Simulation summary

| Formula | Symmetry | Case | Theory | Remark | Result |
|---|---|---|---|---|---|
| CH3O on Ru(0001) + 1.9 chd/nm² precoverage | - | 1.59 nm² cell, chd: 1,3-cyclohexadiene | rev-vdW-DF2 | this method missed its lab check on clean surfaces; the clean surface's cell may differ in width | ΔE_ads relative to the clean surface (positive = weaker adsorption) 0.17 eV |
| (0001) face of hexagonal-phase La2O3 after hydroxylation, with OH at an areal density of 10.0 nm⁻² | - | surface O atom (bonded to H and 2 La, and to Hf of the adsorbate; donating an H bond to O; 0.1 Å above the adsorbate-free surface's top heavy atom) beside the adsorbed product of the step O-H* + Hf(NEtMe)4 → O-Hf(NEtMe)3* + HNEtMe, adsorption density 0.83 nm⁻² | r²SCAN ΔSCF on r²SCAN+rVV10 geometries | its lab check passed, but had no case like this; one of several forms of this termination; the surface is metastable, as it has a lower form; the substrate's O line converged slowly; the product may have lower forms | O 1s CLS in the initial-state approximation, relative to the substrate peak 1.42 eV |
| monoclinic HfO2 | P21/c | defect pair of Zr replacing Hf and the Cu interstitial (Zr_{Hf}–Cu_{i}), minimum-energy configuration at every charge state | HSE06 | the supercell may bias an open shell's anisotropy; not checked against measurements | lowest eigenvalue of the elastic dipole tensor in charge state +2, with the Fermi level at the VBM (positive for lattice expansion) 2.7 eV; intermediate principal value of the force dipole tensor (elastic dipole, positive for dilation of the crystal) in the +2 charge state, EF at the valence band top 10.9 eV; most positive principal value of the elastic dipole tensor for charge state +2, Fermi level pinned at the VBM (positive for an expansive defect) 14.9 eV |
| In2O3 (Ia-3) with S on 4.17% of the O sites (1.9×10²¹ cm⁻³) | - | periodic array of neutral dopants, at the undoped r2SCAN lattice, no spin-orbit coupling | r²SCAN | not checked against measurements | dopant-induced energy shift of the lowest-lying state split from the valence-band edge -0.148 eV; SW of the lowest VBM sublevel 14 %; energy of the second-lowest VBM-derived level in the doped crystal relative to the undoped VBM -0.010 eV; spectral weight carried by the second-lowest component of the split valence band maximum 68 %; ΔE on doping of the third-lowest level into which the VB edge splits 0.410 eV; spectral weight of the third-lowest VBM-derived level 10 % |
| bimolecular gas-phase exchange AlH(CH3)Cl + SiH4 → AlH2Cl + SiH3CH3 | - | - | ωB97M-V//ωB97X-D3(BJ) | not checked against measurements | molar reaction enthalpy ΔrH at T = 298 K 8.9 kJ/mol; free enthalpy of reaction ΔrG at 100 °C and 1 bar 10.3 kJ/mol; free enthalpy of reaction ΔrG at 200 °C and 1 bar 10.2 kJ/mol; free enthalpy of reaction ΔrG at 300 °C and 1 bar 10.1 kJ/mol; free enthalpy of reaction ΔrG at 400 °C and 1 bar 9.9 kJ/mol |
| Ag | Fm-3m | unsupported (111) film with a thickness of 1.19 nm, made, 5 atomic planes, ordered array of 6.9 H adatoms per nm² on the upper surface, at 300 K, current flow in the [10-1] direction | PBEsol on rescaled r²SCAN geometries | not checked against measurements | G_ball/W 8.36 G₀/nm; area-specific ballistic conductance G_bal/A 0.554 ×10¹⁵ S/m²; Sharvin conductance per unit area relative to the bulk value 0.599; conductivity normalised by its bulk value at the same constant τ 0.427; ballistic conductance relative to the clean film along the same crystal direction 0.594 |
| diamond (C) | - | defect pair of an Al substitutional and a Sn substitutional (Al_{C}–Sn_{C}), charge +1, atom: C with 3 C at 1.50 to 1.61 Å, 1 Al at 1.80 Å and 1 Sn at 2.37 Å, 1.8 Å from the defect | r²SCAN ΔSCF | such values missed their lab check; one k-point can split like atoms by about 0.3 eV | C 1s core-level shift relative to the perfect crystal -0.36 eV; initial-state contribution to the C 1s core-level shift relative to the perfect crystal -0.14 eV; final-state contribution to the C 1s core-level shift relative to the perfect crystal -0.22 eV |
| Al3Ni2 | P-3m1 | Ar hopping between interstitial positions | r²SCAN | not checked against measurements; reaching this path from the most stable site may cost more | migration barrier for 3D diffusion without ZPE correction 3.24 eV; 3D migration energy barrier Em with zero-point correction 3.22 eV |
| elementary step HCO* → CH* + O* on the Si-terminated ZrSi2(021) surface, axes c < a < b | - | - | RPBE//rev-vdW-DF2 | no saddle was found on the path | energy of the highest point on the proposed path relative to the adsorbed reactant 0.71 eV |
| SiBr3I* → SiBr3* + I* on the Si-terminated Mo5Si3(110) surface | - | - | harmonic transition-state theory on RPBE//rev-vdW-DF2 | DFT didn't follow the whole path; the reactant is unbound in this method, so this means little | base-10 logarithm of the forward reaction rate constant in s⁻¹ at 200 °C 10.5; base-10 logarithm of the forward reaction rate constant in s⁻¹ at 300 °C 10.9; base-10 logarithm of the forward reaction rate constant in s⁻¹ at 400 °C 11.1 |
| zinc-blende GaAs | F-43m | Ir on Ga's site, charge 0, spin 1, about Cs symmetry, nucleus: Ga with 4 As at 2.45 Å, 4.05 Å from the atom with the most spin, mean of 2 alike | r²SCAN on HSE06 geometries | the ground state is unsure; the isotropic part lacks core polarization; in a test radical the isotropic part was over 25% off the all-electron value | A_iso(⁶⁹Ga) 52.5 MHz; axial hyperfine coupling constant b of ⁶⁹Ga (with A∥ = a + 2b) 3.62 MHz |
| BCl3 adsorbed on fluorinated bixbyite In2O3(111) with 10.1 F per nm² | - | intact molecule, surface coverage 0.56 nm^-2 | r²SCAN+rVV10 | not checked against measurements; one of several forms of this termination; a bond of the surface opens | adsorption energy (negative if bound) -1.69 eV |
| wurtzite AlN | P63mc | Zr on Al's site next to a vacancy of Al, charge -1, spin 1/2, about C1 symmetry, nucleus: Al with 4 N at 1.87 to 1.89 Å, 1.87 Å from the atom with the most spin | HSE06 | the sign means little, as η is near 1 | ²⁷Al CQ -3.24 MHz; η 0.95 |
| α-cristobalite SiO2(101) with 4.9 single silanols per nm² | - | reaction O-SiH2(OH)* + H2O → O-SiH(OH)2* + H2 (co-reactant's ligand exchange; following O-H* + SiH2(NEt2)2 → O-SiH2(NEt2)* + HNEt2 and then O-SiH2(NEt2)* + H2O → O-SiH2(OH)* + HNEt2; the grafted Si is bonded to one O of the surface), 1.63 nm² cell | r²SCAN+rVV10 | - | saddle-point distance R(Si···O) of the bond formed in the reaction 1.75 Å; saddle-point distance R(H···O) of the bond formed in the reaction 1.42 Å; H–H separation in the transition state (bond formed in the reaction) 1.02 Å; interatomic O-H distance at the TS for the shorter of two bonds that break 1.07 Å; interatomic O-H distance at the TS for the longer of two bonds that break 1.20 Å; TS bond length of the scissile Si-H bond 1.79 Å |
| a Si vacancy near the interface of Si3N4 on Si(111) | - | 1.7 Å into the Si from interface 1, at a site bonded to 4 Si | r²SCAN | one site in one model; one charge is only metastable; the defect moves or rebonds away from this site; the same calculation in HSE06 missed its lab check | +2/+1 trap level above the silicon valence band edge -0.17 eV; +2/0 trap level above the silicon valence band edge -0.51 eV; +1/0 trap level above the silicon valence band edge -0.85 eV; 0/-1 trap level above the silicon valence band edge 1.98 eV; 0/-2 trap level above the silicon valence band edge 1.46 eV |
| amorphous 1:2:1 indium-gallium-zinc oxide | - | O atom (bonded to 2 In, 1 Ga and 1 Zn; 2.87 Å from the defect) at interstitial H (charge +1; as a hydroxyl; nearest metals Ga at 2.3 Å, Ga at 2.6 Å, In at 2.7 Å, Ga at 2.8 Å and In at 3.0 Å) | r²SCAN | such values missed their lab check; a learned potential made the glass | ¹⁷O C_Q -3.52 MHz; quadrupole asymmetry parameter η 0.27 |
| zincblende AlAs | - | defect pair of O replacing As and a missing Al atom (O_{As}–v_{Al}), charge -2, C3v symmetry, atom: the defect's O, with 3 Al as neighbours | r²SCAN | - | Einstein wavenumber ν̃_E in the stiffest direction with the remaining atoms held fixed 421 cm-1; middle principal Einstein frequency of the atom with the rest of the lattice held fixed 420 cm-1; single-atom vibrational frequency in the softest direction with all other atoms frozen 317 cm-1 |
| the reaction SiIN(CH3)2* → SiN(CH3)2* + I* on Mo/Si-terminated tetragonal MoSi2(110) | - | - | harmonic transition-state theory on optB88-vdW//rev-vdW-DF2 | the same calculation in rev-vdW-DF2 missed its lab check on barriers; an adsorbate has partly split; the saddle has no imaginary mode on a rigid slab | base-10 logarithm of the forward reaction rate constant in s⁻¹ at 200 °C 12.7; base-10 logarithm of the forward reaction rate constant in s⁻¹ at 300 °C 13.0; base-10 logarithm of the forward reaction rate constant in s⁻¹ at 400 °C 13.1 |
| the aqueous cleavage of the Hf-O bond of Hf(OH)3-OHf(OH)3 (a cluster model of HfO2) by OH⁻ | - | 6 further explicit waters, etchant at 1 mol/L, hydrolysis | LC-ωPBE-D3(BJ)/SMD//B3LYP-D4 | this method missed its lab check; the change with temperature is unreliable; the metal has fewer neighbors than in many solids, so may react far more easily than its film; the metal may hold too few waters; ωB97M-V's barriers on metals are below measured ones; forms with a further bridge, which can be much lower, were left out | log₁₀(k_TST/s⁻¹) per bond (80 °C, [etchant] = 1 M) 4.9 |
| S migration (inward) at CoSi2(111) (Si termination) | - | S at 2.0 at./nm², from its strongest binding site on the surface to its strongest within 2.58 Å below it | r²SCAN+rVV10 on rescaled rev-vdW-DF2 geometries | not checked against measurements; the thin clean slab is slightly more stable with its upper planes slid; a lower route may have been missed; the saddle leads to a state with a displaced host atom | overall energy barrier without zero-point correction 5.02 eV |
| Sc in place of one Rh atom in the top plane of the Rh(100) surface | - | - | rev-vdW-DF2 | - | vertical position of Sc above the clean surface's outermost atoms 0.32 Å; Δr(Sc) relative to the lattice site 0.32 Å; shortest Sc–Rh distance 2.76 Å; Bader effective charge of Sc 1.43 e; maximum host-atom displacement 0.05 Å |
| ligand-exchange intermediate for WH(O)2Cl(g) + AlH3(g) → WH2(O)2(g) + AlH2Cl(g) | - | on the singlet surface, with no reacting bonds present except the existing W–Cl and the new W–H | ωB97X-D3(BJ) | - | entropy change from the isolated reactants at 298 K and 1 bar -129.9 J/(mol K); length of the additional O-Al bond between the two reactants 1.72 Å; Mayer bond order of the additional O–Al bond between the two reactants 1.00; sum of Hirshfeld charges on the atoms of the first reactant -0.25 e |
| W(110) + 4.7 N/nm² (adsorbed on the bare surface) | - | reaction NH3(g) → N(surface) + 3/2 H2(g), in-plane supercell area: 0.85 nm2 | rev-vdW-DF2//r²SCAN+rVV10 | r2SCAN+rVV10 missed its lab check | mean differential reaction energy over the range from zero to this coverage -1.14 eV |
| Al(C2H5)3* + CuCl* → Al(C2H5)3Cl* + Cu* over Al/Cu-terminated η2-CuAl(001), axes labelled so that b < c < a | - | - | rev-vdW-DF2 | this method puts whole depositions too far uphill | ΔEr (each adsorbed species calculated separately) 0.39 eV |